When a Si atom (bonded to 3 C and N; one of 2 alike) of intact adsorbed SiMe3(NHSiMe3) on bare Si0.5Ge0.5(100), with buckled dimers (p(2×2)) (coverage 0.82 per nm²) is calculated with r2SCAN+rVV10 (remark: one random arrangement of the alloy), the shortest Si-C bond distance is 1.84 Å, the longest Si-C bond distance is 1.87 Å, the Si-N bond distance is 1.86 Å and the height relative to the topmost heavy atom of the surface before adsorption is 2.3 Å.
We ran r2SCAN+rVV10 on a Si atom (bonded to 3 C and Cl) of intact adsorbed SiMe3Cl on bare Cu(100) (coverage 0.99 per nm²) and found that its shortest Si-C bond distance is 1.85 Å, its longest Si-C bond distance is 1.86 Å, its Si-Cl bond distance is 2.12 Å and its height relative to the topmost heavy atom of the surface before adsorption is 3.8 Å.